First-principles data

Task: estimate the PET-OMat-S (machine-learned potential) result for the (11-20) surface of TiCo2P2 (P-3m1) (7.2 Å film).
Answer: surface energy 1.82 J/m^2

Q: What does MACE-MPA-0 (machine-learned potential) give for a PdNi2P(001) slab (Cmcm) (t_film = 13.0 Å)?
A: The surface energy is 1.83 J/m^2.

Q: What does HSE06 give for a Pt2Cu5Ge(100) slab (Pbam) (t_film = 7.9 Å) (remark: doubtful: it includes the strain energy of another functional's geometry)?
A: The surface energy is 1.53 J/m^2.

Task: estimate the SevenNet-l3i5 (machine-learned potential) result for an AgCu9(110) slab (P4/m) (t_film = 12.2 Å).
Answer: surface energy 1.61 J/m^2